* MgW₂N₄ (Pnnm), (111) facet: r²SCAN surface energy 1.10 J/m2
* AlNbO3 (P-62m), (11-23) surface: r²SCAN (remark: may be polar) surface energy 2.13 J/m2
* Zn₄GeTe₅ (P3m1), (112̄1) facet: r²SCAN+rVV10 surface energy 0.45 J/m2
* Ti₃Co₄Ga (R3̄m), (011̄5) facet: r²SCAN surface energy 2.61 J/m2
* CaAl2O4 (P21/m), (102) surface: r²SCAN surface energy 1.31 J/m2
* C15 HfMo₂, (311) facet: r²SCAN surface energy 2.84 J/m2
* Si₉O₁₇ (P3₁), (112̄0) facet: r²SCAN surface energy 1.70 J/m2
* Fe₃CoB₈ (Pm), (011) facet: r²SCAN surface energy 2.25 J/m2
* InBF4 (Pnma), (210) surface: r²SCAN surface energy 0.10 J/m2
* SbTe3 (P-3m1), (10-10) surface: r²SCAN+rVV10 surface energy 0.34 J/m2
* NaBa₃Hf₃O₈F₃ (P4/nmm), (001) facet: r²SCAN+rVV10 surface energy 0.49 J/m2
* ScHfVAl₃ (R3m), (011̄2) facet: r²SCAN surface energy 1.91 J/m2
* Tl₃VO₄ (thallium(I) orthovanadate) (P6₃), (123̄0) facet: r²SCAN+rVV10 surface energy 0.29 J/m2
* Ti₃ZnO (Cmcm), (131) facet: r²SCAN surface energy 2.04 J/m2
* Ca2PbZrO6 (P21/c), (001) surface: r²SCAN surface energy 1.18 J/m2
* MgTa₂O₆ (magnesium tantalate) (Pbcn), (101) facet: r²SCAN surface energy 0.86 J/m2
* Ba₆Hf₅TiO₁₈ (Amm2), (100) facet: r²SCAN surface energy 1.16 J/m2
* SrWO₄ (strontium tungstate) (P2₁/c), (110) facet: r²SCAN+rVV10 surface energy 0.51 J/m2
* ZnAl4SiAs6 (I-42d), (106) surface: r²SCAN surface energy 0.85 J/m2
* CuMg₁₄AlO₁₆ (Pmmm), (010) facet: r²SCAN surface energy 0.98 J/m2
* Ca₂MgTe₃ (Cmc2₁), (311) facet: r²SCAN+rVV10 surface energy 0.64 J/m2
* ScIr₃Ga₂ (Cmmm), (151) facet: r²SCAN surface energy 1.83 J/m2
* IrSb₂ (Pa3̄), (210) facet: r²SCAN+rVV10 surface energy 1.34 J/m2
* Mo₂AlC MAX phase, (202̄1) facet: r²SCAN surface energy 2.08 J/m2